Calculated properties

melt-quenched amorphous InGaZnO4 (quench rate 3 K/ps), Ga atom (bonded to 4 O; 3.92 Å from the defect) at an O vacancy (charge 0; the missing O was bonded to 1 Ga and 2 Zn; nearest metals Zn at 1.5 Å, Ga at 1.7 Å, Zn at 1.9 Å, Zn at 3.2 Å and Zn at 3.5 Å) | HSE06 on r2SCAN geometries (remark: such values missed their lab check; a learned potential made the glass) | gallium-71 quadrupolar coupling C_Q -14.7 MHz
amorphous Ga2O3, Ga atom (with a share of the trapped electrons; neighbours O at 1.88, 1.96 and 2.02 Å; nearest metal Ga at 2.51 Å; 1.89 Å from the defect) at an O vacancy (charge 0; the missing O was bonded to 3 Ga; nearest metals Ga at 1.2 Å, Ga at 1.9 Å, Ga at 2.5 Å, Ga at 3.3 Å and Ga at 3.4 Å) | HSE06 on r2SCAN geometries (remark: such values missed their lab check; a learned potential made the glass; includes a lasting rearrangement of the glass; the sign means little, as η is near 1) | gallium-71 quadrupolar coupling C_Q 30.9 MHz | EFG asymmetry parameter η 0.98